{"formula": "Ta3Nb2TiC6", "sg": "P-1", "case": "neutral Ti-on-Ta antisite defect (site 2 of 2), 24 atoms per supercell", "xc": "PBEsol", "DOS near E_F (about ±0.4 eV) [states/eV per atom]": 0.336}
{"formula": "IrPtTe6", "sg": "R-3", "case": "Mn dopant on an Ir site, 1 in every 4 substituted", "xc": "PBEsol", "DOS near E_F (about ±0.4 eV) [states/eV per atom]": 0.434, "spin polarisation near the Fermi level [%]": -5.02, "total spin moment m_s of the cell [μB]": 1.42, "highest spin magnetic moment among all atomic sites [μB]": 1.616}
{"formula": "Sc8Ru2Al", "sg": "Cm", "case": "Y substituting for Sc (5-fold site), 1 in 24", "xc": "PBEsol", "DOS near E_F (about ±0.4 eV) [states/eV per atom]": 0.869}
{"formula": "L10 NiPt", "sg": "P4/mmm", "case": "Ga substituting for Pt, 1 in 16", "xc": "BEEF-vdW", "DOS near E_F (about ±0.4 eV) [states/eV per atom]": 1.392, "spin polarisation near the Fermi level [%]": -36.33, "total spin moment m_s of the cell [μB]": 14.62, "highest spin magnetic moment among all atomic sites [μB]": 0.670}
{"formula": "BaSb3", "sg": "C2/m", "xc": "HISS", "DOS near E_F (about ±0.4 eV) [states/eV per atom]": 0.071}
{"formula": "Hf6In5Sb", "sg": "Cmmm", "case": "Cd dopant on an In site (site 2 of 3), 1 in every 15 substituted", "xc": "r2SCAN", "DOS near E_F (about ±0.4 eV) [states/eV per atom]": 0.564}
{"formula": "Cr6SnSi", "sg": "Pm-3", "xc": "PBEsol", "DOS near E_F (about ±0.4 eV) [states/eV per atom]": 0.799, "E_mix (ref. Cr3Si and Cr3Sn, both Pm-3n) [meV/atom]": 29.19}
{"formula": "InTe", "sg": "Fm-3m", "case": "Zr substituting for In, 1 in 16", "xc": "v2-sregTM", "DOS near E_F (about ±0.4 eV) [states/eV per atom]": 0.452}
{"formula": "Co2AgCu", "sg": "I4/mmm", "case": "Pd dopant on a Cu site, 1 in every 9 substituted", "xc": "PBEsol", "DOS near E_F (about ±0.4 eV) [states/eV per atom]": 1.140, "spin polarisation near the Fermi level [%]": -73.60, "total spin moment m_s of the cell [μB]": 31.07, "highest spin magnetic moment among all atomic sites [μB]": 1.750}
{"formula": "Nb4B2SnAs", "sg": "P-6m2", "case": "Mo substituting for Nb (site 1 of 2), 1 in 16", "xc": "r2SCAN", "DOS near E_F (about ±0.4 eV) [states/eV per atom]": 0.339}
{"formula": "Sc8RuCu2", "sg": "P-1", "case": "neutral native Sc interstitial, 33 atoms per supercell", "xc": "PBEsol", "DOS near E_F (about ±0.4 eV) [states/eV per atom]": 0.918}
{"formula": "HfMnPd6", "sg": "P63/mmc", "xc": "SOGGA", "DOS near E_F (about ±0.4 eV) [states/eV per atom]": 0.701, "spin polarisation near the Fermi level [%]": 15.43, "highest spin magnetic moment among all atomic sites [μB]": 3.754}
{"formula": "L12 TiIr3", "case": "Pd dopant on an Ir site, 1 in every 24 substituted", "xc": "r²SCAN-L", "DOS near E_F (about ±0.4 eV) [states/eV per atom]": 0.729}
{"formula": "Y3Ru3Ga8", "sg": "C2/m", "case": "Fe dopant on a Ru site (4-fold site), 1 in every 6 substituted", "xc": "r2SCAN", "DOS near E_F (about ±0.4 eV) [states/eV per atom]": 0.485, "spin polarisation near the Fermi level [%]": -2.52, "total spin moment m_s of the cell [μB]": 3.481, "highest spin magnetic moment among all atomic sites [μB]": 3.029}
{"formula": "SrLa2InN", "sg": "P4/mmm", "case": "neutral Sr vacancy, 30 atoms per supercell", "xc": "r2SCAN", "DOS near E_F (about ±0.4 eV) [states/eV per atom]": 0.534}
{"formula": "Mg2Y3In", "sg": "P-3m1", "xc": "optB88-vdW", "DOS near E_F (about ±0.4 eV) [states/eV per atom]": 0.877}
{"formula": "AuAg3", "sg": "I4/mmm", "xc": "HSE06", "remark": "doubtful", "DOS near E_F (about ±0.4 eV) [states/eV per atom]": 0.231}
{"formula": "SrFeO2Cl", "sg": "C2/m", "case": "neutral Fe vacancy, 30 atoms per supercell", "xc": "PBEsol", "remark": "not the ground state; doubtful: the moment doesn't fit the electron count, so bands are partly filled on this k-mesh", "DOS near E_F (about ±0.4 eV) [states/eV per atom]": 0.342, "spin polarisation near the Fermi level [%]": -29.95, "total spin moment m_s of the cell [μB]": 19.12, "highest spin magnetic moment among all atomic sites [μB]": 3.130}
{"formula": "TaNi2Te3", "case": "Pd dopant on a Ni site (9-fold site) in a sheet, 1 in every 12 substituted", "xc": "HSE06", "DOS near E_F (about ±0.4 eV) [states/eV per atom]": 0.275}
{"formula": "W2TiMoSi4", "sg": "Pmm2", "case": "In dopant on a Si site (next to 4 Mo, 6 Si and 2 W), 1 in every 16 substituted", "xc": "r2SCAN", "DOS near E_F (about ±0.4 eV) [states/eV per atom]": 0.475}
{"formula": "SrYZn2Ga2", "sg": "C2/m", "case": "Ta dopant on a Sr site, 1 in every 4 substituted", "xc": "HSE06", "DOS near E_F (about ±0.4 eV) [states/eV per atom]": 0.261}
{"formula": "ZrPt6Ag", "sg": "P4/mmm", "case": "neutral Pt-on-Ag antisite defect, 32 atoms per supercell", "xc": "MS2", "DOS near E_F (about ±0.4 eV) [states/eV per atom]": 0.804}
{"formula": "L12 Pt3Sn", "sg": "Pm-3m", "case": "Si substituting for Sn, 12.5% Si", "xc": "HSE06", "DOS near E_F (about ±0.4 eV) [states/eV per atom]": 0.249}
{"formula": "HfZr2TaN4", "sg": "P3m1", "case": "neutral N vacancy (next to 3 Hf and 3 Zr), 32 atoms per supercell", "xc": "r2SCAN", "DOS near E_F (about ±0.4 eV) [states/eV per atom]": 0.319}